DFT results

Formula; Case; Method; Remark; Result
gaseous LaHCl2; name: dichlorohydridolanthanum; B2GP-PLYP-D3(BJ)//ωB97X-D3(BJ); not checked against measurements; "ionization energy without geometry relaxation 9.38 eV; IE_ad 8.56 eV; vertical electron affinity 1.17 eV; adiabatic electron affinity Eea 1.25 eV; anion vertical detachment energy 1.36 eV"
gaseous SeHBr; name: bromohydridoselenium; ωB97M-V//ωB97X-D3(BJ); not checked against measurements; "ionization energy without geometry relaxation 9.32 eV; IE_ad 9.25 eV; vertical electron affinity 0.58 eV; adiabatic electron affinity Eea 1.83 eV; anion vertical detachment energy 3.06 eV"
gaseous CuClBr; name: bromochlorocopper; ωB97M-V//ωB97X-D3(BJ); -; ionization energy without geometry relaxation 10.58 eV
gaseous chd; name: 1,3-cyclohexadiene; r²SCAN-D4//ωB97X-D3(BJ); this method's mean absolute error is over its lab check's limit; ionization energy without geometry relaxation 8.02 eV
gaseous CoHF; name: fluorohydridocobalt; B2GP-PLYP-D3(BJ)//ωB97X-D3(BJ); not checked against measurements; "ionization energy without geometry relaxation 11.28 eV; IE_ad 10.72 eV"
gaseous TaEtCl4; name: tetrachloro(ethyl)tantalum; r²SCAN-D4//ωB97X-D3(BJ); not checked against measurements; "ionization energy without geometry relaxation 9.82 eV; IE_ad 8.45 eV; vertical electron affinity 1.69 eV; adiabatic electron affinity Eea 1.94 eV; anion vertical detachment energy 2.19 eV"
gaseous Fe(CO)4(NH3); name: amminetetracarbonyliron; PBE0-D3(BJ)//ωB97X-D3(BJ); "not checked against measurements; the double hybrid and the other functionals disagree"; "ionization energy without geometry relaxation 7.49 eV; IE_ad 6.70 eV; adiabatic electron affinity for forming the anion as weakly bound fragments 1.48 eV"
gaseous RuCpH(CO); name: carbonyl(cyclopentadienyl)hydridoruthenium; ωB97M-V//ωB97X-D3(BJ); not checked against measurements; "ionization energy without geometry relaxation 7.68 eV; IE_ad 7.24 eV; vertical electron affinity 1.02 eV; adiabatic electron affinity Eea 1.40 eV; anion vertical detachment energy 1.74 eV"
gaseous OsI4; name: osmium tetraiodide; PBE0-D3(BJ)//ωB97X-D3(BJ); not checked against measurements; "ionization energy without geometry relaxation 7.89 eV; adiabatic electron affinity Eea 3.21 eV"
gaseous AlMe(SiMe3); name: methyl(trimethylsilyl)aluminium; PBE0-D3(BJ)//ωB97X-D3(BJ); not checked against measurements; "ionization energy without geometry relaxation 6.50 eV; IE_ad 5.70 eV; vertical electron affinity 0.52 eV; adiabatic electron affinity Eea 0.94 eV; anion vertical detachment energy 1.28 eV"
gaseous Y(SH)3; name: tris(sulfanyl)yttrium; PBE0-D3(BJ)//ωB97X-D3(BJ); not checked against measurements; "ionization energy without geometry relaxation 9.22 eV; IE_ad 8.57 eV; vertical electron affinity 1.12 eV; adiabatic electron affinity Eea 1.35 eV; anion vertical detachment energy 1.70 eV"
gaseous YO(OH); name: hydroxooxoyttrium; PBE0-D3(BJ)//ωB97X-D3(BJ); not checked against measurements; "ionization energy without geometry relaxation 8.57 eV; IE_ad 7.97 eV; vertical electron affinity 0.98 eV; adiabatic electron affinity Eea 1.05 eV; anion vertical detachment energy 1.11 eV"